DFT results

We ran r2SCAN + T-matrix and Boltzmann transport on the Au<sub>C</sub> defect in 4H-silicon carbide (polytype 4H, site C_h, q = +3, N<sub>def</sub> = 1E20 cm^-3, carrier scattering excluded, direction-averaged) (remark: this method missed its lab check on dopants that give free carriers; the defect's scattering is probably a little low) and found that its lattice thermal conductivity at room temperature with a boundary scattering length of 20 nm is 24.3 W m⁻¹ K⁻¹, its lattice thermal conductivity at room temperature with a boundary scattering length of 100 nm is 51.8 W m⁻¹ K⁻¹ and its lattice thermal conductivity at room temperature with a boundary scattering length of 1000 nm is 85.8 W m⁻¹ K⁻¹. When interstitial O in wurtzite AlN (space group P63mc) (neutral, 1e20 defects/cm³, averaged over directions) is calculated with r2SCAN + T-matrix and Boltzmann transport (remark: this method missed its lab check), the lattice thermal conductivity at room temperature with defect scattering from force-constant changes only (defect mass neglected) is 219 W m⁻¹ K⁻¹.